Calculated properties

Compound, Functional, Ideal work of adhesion [J m-2]
"MoC on 2.2 nm HfO2 and 1 nm SiO2, cap plane with 2 Sc, contact plane with 4 Ti", PBE, 5.54